First-principles data

Crystal; Space group; System; Method; Electron affinity [eV]
CsHO; Pnma; (100) surface, 11.0 Å film; HLE17; 1.00